DFT results

a single F-for-O substitution in amorphous-phase In2O3 (charge -1, as a fluoride ion, with two electrons trapped near it, with F bonded to In at 2.16 Å, In at 2.19 Å, In at 2.63 Å) was studied in r2SCAN meta-GGA (remark: a learned potential made the glass; in a larger cell the conduction band may take its electrons), where its highest harmonic wavenumber of the defect's atoms, with the host held equals 407 cm-1 and its Bader charge of that F equals -0.81 e.